First-principles data

1. (001)-oriented GaO4V surface (C2/m), 12.4 Å film: optB88-vdW VBM depth below vacuum 7.16 eV
2. ordered Mo0.5W0.5Pt2 (C2/m): EAM (force field) E_mix (ref. WPt2 and MoPt2, both Immm) -0.122 meV/atom
3. TiS3, neutral Ti-on-S antisite (4-fold site) in a sheet, 32-atom cell: HSE12s calculated largest Eg near the Fermi energy 0.804 eV, calculated occupied-unoccupied gap 0.804 eV, total magnetic moment per cell 2 Bohr magnetons, largest local magnetic moment (spin contribution) 0.789 Bohr magnetons
4. SrMg6Al2 (P4/mmm): MACE-MPA-0 (machine-learned potential) heat of formation -0.06 eV/atom
5. (001)-oriented CaP2Pd4 surface (P4_2/mnm), 9.2 Å film: PBEsol average DOS within approximately ±0.2 eV of the Fermi level 0.572 states/eV per atom
6. CGaZr2 (R3m): PET-OMat-S (machine-learned potential) elastic tensor component C44 61.86 GPa, Hill-averaged Poisson ratio 0.244, vL (polycrystal) 5.690 km s⁻¹, polycrystalline transverse sound velocity 3.309 km s⁻¹, Debye temperature derived from elastic moduli 423.7 K
7. Al4PAs3 (P3m1), (11-20) surface, 4.0 Å film: SCAN+rVV10 conduction band minimum below the vacuum level 3.67 eV
8. Al2O3 (Pm), N_O (site 8 of 9), 1 in 18: MS-PBEl total magnetic moment per cell 1 Bohr magnetons, largest local magnetic moment (spin contribution) 0.551 Bohr magnetons